At the HSE06 on r²SCAN+rVV10 geometries level, wurtzite Al0.75Sc0.25N with 16.7% La on the cation sublattice ((0001) epitaxial film, -1% biaxial strain, alloy modeled by one Al28Sc12La8N48 SQS, polarization reversal of 48 formula units along the lowest path found without constraints) (remark: not checked against measurements; the path passes a structure below both polar states; the saddle is unconfirmed) shows a ferroelectric switching barrier of 18.0 meV per formula unit. At the r2SCAN meta-GGA level, wurtzite ZnO with Ca on 50% of the cation sites (stress-free, one quasi-random Zn24Ca24O48 cell, lowest unconstrained path found for polarization reversal in 48 formula units) (remark: not checked against measurements) shows a ferroelectric switching barrier of 13.0 meV per formula unit.